crystal & space group & system & functional & result \\
\hline
CoFePd$_{2}$ & Imm2 & in the Mn$_{2}$FeCo lattice & HSE03 & mean density of states in a window of roughly ±0.2 eV centred on E$_{F}$ 0.387 states/eV per atom; spin polarisation of the electronic states near the Fermi level -54.98 %; largest local magnetic moment (spin contribution) 3.249 Bohr magnetons \\
Pd$_{5}$SiV & P4/mmm & in the TiPd$_{5}$Si lattice & PBEsol & mean density of states in a window of roughly ±0.2 eV centred on E$_{F}$ 0.671 states/eV per atom; spin polarisation of the electronic states near the Fermi level 84.43 %; shear modulus (VRH average) 78.66 GPa; isotropic Young's modulus in the Voigt–Reuss–Hill (VRH) scheme 207.0 GPa; second-order elastic constant C$_{11}$ 270.6 GPa; second-order elastic constant C$_{12}$ 153.5 GPa \\